Simulation summary

Ca2As (space group I4/mmm) by the RPA on formation and cohesion (on r2SCAN's orbitals) -> cohesive energy by the RPA 3.02 eV per atom
SrAlSiN3 (space group P21, monoclinic) by the RPA on formation and cohesion (on r2SCAN's orbitals) -> cohesive energy by the RPA 5.33 eV per atom, formation energy by the RPA -1.41 eV per atom
Ca2Hf3O8 (space group C2/m, monoclinic) by the RPA on formation and cohesion (on r2SCAN's orbitals) -> cohesive energy by the RPA 6.83 eV per atom, formation energy by the RPA -3.61 eV per atom
Sc2NiS (space group Cmcm, orthorhombic) by the RPA on formation and cohesion (on r2SCAN's orbitals) -> cohesive energy by the RPA 4.96 eV per atom, formation energy by the RPA -1.24 eV per atom
Ti2PbC MAX phase by the RPA on formation and cohesion (on r2SCAN's orbitals) -> cohesive energy by the RPA 5.46 eV per atom
Mn3Ga (space group I4/mmm, tetragonal) by the RPA on formation and cohesion (on r2SCAN's orbitals) -> cohesive energy by the RPA 2.67 eV per atom
CHCl3 (space group Pnma, orthorhombic) by the RPA on formation and cohesion (on r2SCAN's orbitals) -> cohesive energy by the RPA 2.88 eV per atom, formation energy by the RPA -0.30 eV per atom
TeS2 (space group R-3m, rhombohedral) by the RPA on formation and cohesion (on r2SCAN's orbitals) -> cohesive energy by the RPA 2.41 eV per atom, formation energy by the RPA 0.15 eV per atom
ilmenite NaNbO3 by the RPA on formation and cohesion (on r2SCAN's orbitals) -> cohesive energy by the RPA 5.72 eV per atom, formation energy by the RPA -2.66 eV per atom; vs lab value: NaNbO3 (Pbcm): formation enthalpy = -1315.9 kJ/mol (298 K)
RaBiO2Br (space group Cmcm, orthorhombic) by the RPA on formation and cohesion (on r2SCAN's orbitals) -> cohesive energy by the RPA 4.10 eV per atom, formation energy by the RPA -2.102 eV per atom
CaGa2SnN4 (space group I-42m, tetragonal) by the RPA on formation and cohesion (on r2SCAN's orbitals) -> cohesive energy by the RPA 4.10 eV per atom
monoclinic Nb6C5 by the RPA on formation and cohesion (on r2SCAN's orbitals) -> cohesive energy by the RPA 7.74 eV per atom, formation energy by the RPA -0.72 eV per atom
BaSr2MgSi2O8 (space group P-3m1, trigonal) by the RPA on formation and cohesion (on r2SCAN's orbitals) -> cohesive energy by the RPA 5.81 eV per atom, formation energy by the RPA -3.32 eV per atom
Si2N3H (space group Cmc21, orthorhombic) by the RPA on formation and cohesion (on r2SCAN's orbitals) -> cohesive energy by the RPA 5.26 eV per atom, formation energy by the RPA -1.00 eV per atom
Ti3TeS5 (space group P3m1, trigonal) by the RPA on formation and cohesion (on r2SCAN's orbitals) -> cohesive energy by the RPA 4.59 eV per atom
Sc3AlC2 (space group P63/mmc, hexagonal) by the RPA on formation and cohesion (on r2SCAN's orbitals) -> cohesive energy by the RPA 5.34 eV per atom, formation energy by the RPA -0.47 eV per atom
Sr2Ga2O5 (space group Ima2, orthorhombic) by the RPA on formation and cohesion (on r2SCAN's orbitals) -> cohesive energy by the RPA 4.94 eV per atom, formation energy by the RPA -2.63 eV per atom
MnFeCoGe (space group F-43m, cubic) by the RPA on formation and cohesion (on r2SCAN's orbitals) -> cohesive energy by the RPA 3.80 eV per atom
YTaGe (space group P4/nmm, tetragonal) by the RPA on formation and cohesion (on r2SCAN's orbitals) -> cohesive energy by the RPA 6.08 eV per atom, formation energy by the RPA -0.68 eV per atom
AgAu3In (space group P21/m, monoclinic) by the RPA on formation and cohesion (on r2SCAN's orbitals) -> cohesive energy by the RPA 3.11 eV per atom
RaBiO2Cl (space group Cmcm, orthorhombic) by the RPA on formation and cohesion (on r2SCAN's orbitals) -> cohesive energy by the RPA 4.18 eV per atom, formation energy by the RPA -2.188 eV per atom
Co8Ni (space group I4/mmm, tetragonal) by the RPA on formation and cohesion (on r2SCAN's orbitals) -> cohesive energy by the RPA 4.11 eV per atom
Mg8Pd (space group I4/mmm, tetragonal) by the RPA on formation and cohesion (on r2SCAN's orbitals) -> cohesive energy by the RPA 1.74 eV per atom, formation energy by the RPA -0.13 eV per atom
ZrPt8 (space group I4/mmm, tetragonal) by the RPA on formation and cohesion (on r2SCAN's orbitals) -> cohesive energy by the RPA 6.16 eV per atom